Computed values

[r2SCAN+rVV10] titanium aluminum germanide (Ti2AlGe3) in Amm2, (1 1 3) surface: surface energy σ = 1.60 J m⁻²
[r2SCAN] thallium gallium aluminum nitride (TlGa7Al24N32) in Cm, (0 1 0) surface: surface energy σ = 2.34 J m⁻²
[LDA] calcium indium nitride (Ca2InN) in Cmcm, (0 2 1) surface: surface energy σ = 0.88 J m⁻²
[r2SCAN] strontium tin rhenium oxide (Sr4Sn11ReO16) in P1: cell volume per atom = 18.5 Å3/atom
[the study of adsorption in HSE06+D4 (starting from r2SCAN's structures)] thortveitite-type cadmium diarsenate(1 1 0): energy of adsorption of hydrogen from D4-corrected HSE06 = 0.627 eV
[r2SCAN] HfCuSi in Pnma: elongation of the equilibrium crystal shape = 1.02, particle flatness (Wulff model) = 1.012, largest {hkl} Wulff area fraction = 29 %, ⟨γ⟩_Wulff = 2.00 J m⁻², formation energy E_f of 5 nm NPs = -0.405 eV atom⁻¹, equilibrium morphology sphericity = 0.95
[PBEsol] niobium germanium carbide MAX phase: shear modulus G = 102 GPa, Young's modulus E = 263 GPa
[r2SCAN] PdSi15C16 in Cm, (20-1) surface (remark: may be polar): surface energy σ = 2.72 J m⁻²
[r2SCAN+rVV10] sodium niobium iodide (Na2NbI6) in R-3: incompressibility = 13 GPa
[HSE06 with spin-orbit coupling where it matters, at 300 K] HgCu2GeTe3Se in Cm: valence-band DOS effective mass m_d* from HSE06 = 0.33 mₑ
[RPBE] Dy4CrGa12 intermetallic in Im-3m, (1 1 1) surface: ΔE_H (RPBE) = -0.42 eV
[r2SCAN] FeZn in P4/nmm: largest local moment = 2.75 μB, μ_0M = 0.00 T, Fermi-level spin polarization magnitude = 0.00 %, min(E_non-FM) − E_FM = -55 meV per magnetic atom
[r2SCAN+rVV10] sodium lutetium telluride (NaLuTe2) in R-3m, (10-14) surface: E_vac − E_VBM = 5.02 eV
[HSE06] potassium silver telluride (KAgTe) in Pnma: calculated E_g (direct) = 1.44 eV, calculated band gap with SOC = 1.25 eV
[vdW-DF3-opt2] SnTe2 in P-3m1: magnetic moment per atom = 0.00 μB/atom
[r2SCAN+rVV10] lanthanum manganese antimonide (LaMnSb3) in Pbcm: density = 7.14 g cm⁻³, decomposition energy (negative if stable) = 11 meV/atom, cohesive energy per atom = 3.93 eV atom⁻¹, D(E_F) = 0.33 per eV per atom